Within RPBE//r²SCAN+rVV10, a neutral S atom on Si's site in H/Si(001)-(2×1) surface subjected to −3.0% in-plane biaxial strain (2.22 nm² cell) (remark: r2SCAN+rVV10 missed its lab check; a carrier lies partly on the slab's underside; includes a rearrangement of the surface; the dopant has lost some of that site's bonds) is found to have an E_seg (9th → 4th atomic layer, between the dimer rows), negative when favorable of -0.26 eV.